{"formula": "indium gallium aluminum nitride InGaAlN3", "sg": "P3m1", "xc": "GGA-PBEsol", "effective mass of electrons [mₑ]": 0.13}
{"formula": "Al4TeSe2S", "sg": "P3m1", "xc": "SevenNet-0+D3(BJ) (machine-learned potential)", "atomic volume [Å^3/atom]": 25.1}
{"formula": "InBN2", "sg": "Amm2", "xc": "rev-vdW-DF2", "crystallographic density Dx [g/cm^3]": 5.367, "nearest-neighbor distance averaged over all atoms [Å]": 1.598, "lattice constant a [Å]": 12.70, "b-axis length [Å]": 5.944, "lattice parameter c [Å]": 5.037, "average nearest-neighbor distance at the 3-coordinate In site [Å]": 2.058}
{"formula": "zinc blende GaP", "experimental value": "a = 5.45 Å (zincblende, table headed low temperature), density = 4.13 g/cm³ (theoretical density)", "xc": "DFT-LDA", "lattice constant a [Å]": 5.387, "crystallographic density Dx [g/cm^3]": 4.279, "nearest-neighbor distance averaged over all atoms [Å]": 2.333, "shortest distance between gallium and a neighbouring atom [Å]": 2.333}
{"formula": "W6PtCu", "sg": "Pm-3", "xc": "GGA-PBEsol", "formation enthalpy [eV/atom]": 0.12}
{"formula": "Pb4C3Ge", "sg": "P3m1", "xc": "rev-vdW-DF2", "crystallographic density Dx [g/cm^3]": 8.870, "nearest-neighbor distance averaged over all atoms [Å]": 2.375, "lattice constant a [Å]": 3.873, "lattice parameter c [Å]": 13.51, "mean first-shell distance at the Pb site [Å]": 2.343}
{"formula": "BaLi4Se2I2", "sg": "P4/mmm", "xc": "LAK", "remark": "doubtful: it includes the strain energy of another functional's geometry", "formation enthalpy [eV/atom]": -1.54}
{"formula": "PtTe2", "sg": "P-3m1", "xc": "vdW-DF-cx", "remark": "doubtful", "average vF [10⁵ m/s]": 5.780}